DFT results

Boltzmann equation in r2SCAN+rVV10 predicts that ScSb3Te6 [R-3m] (remark: relaxed again to a volume 8% larger than its try's) has a share of the lattice thermal conductivity that is tunnelling between modes at 300 K by the Boltzmann equation in r2SCAN of 13.90 %, a ratio of the best direction's lattice thermal conductivity to the worst's at 300 K by the Boltzmann equation in r2SCAN of 2.99, a lattice thermal conductivity in r2SCAN with dispersion forces at 300 K in the worst direction of 0.63 W/(m K), a mean width of the phonons, as a share of their frequency, in r2SCAN with dispersion forces at 300 K of 2.6 % and a mean lattice thermal conductivity at 300 K by the Boltzmann equation in r2SCAN of 1.47 W/(m K).

Boltzmann equation in r2SCAN gives monoclinic TiSi₂O₆ [C2/c] a share of the lattice thermal conductivity that is tunnelling between modes at 300 K by the Boltzmann equation in r2SCAN of 4.26 %, a ratio of the best direction's lattice thermal conductivity to the worst's at 300 K by the Boltzmann equation in r2SCAN of 1.60, a lattice thermal conductivity in its worst direction at 300 K by the Boltzmann equation in r2SCAN of 8.83 W/(m K), a mean width of the phonons, as a share of their frequency, at 300 K by the Boltzmann equation in r2SCAN of 1.19 %, a mean lattice thermal conductivity at 300 K by the Boltzmann equation in r2SCAN of 10.67 W/(m K) and a mean lattice thermal conductivity in r2SCAN at 300 K in grains of 20 nm of 4.7 W/(m K).